Formula, Symmetry, System, Functional, Average nearest-neighbor distance [Å], Distance between the top and bottom atomic planes of the slab [Å], Separation of the closest pair of atoms [Å]
PbSn2SSe2, P-3m1, "(10-10) surface, 7.3 Å film", DFT (PBEsol), 2.735, 6.585, 2.626
AlBAsSb, No. 160, "(11-20) surface plane, 7.8 Å film", DFT (PBE), 2.211, 6.622, 2.031
Hf4CN, No. 65, "(100) surface plane, 15.2 Å film", DFT (PBE), 2.239, 14.14, 2.182
ordered GaAs0.5Sb0.5, No. 156, "(11-20) surface plane, 4.2 Å film", DFT (PBE), 2.483, 2.904, 2.431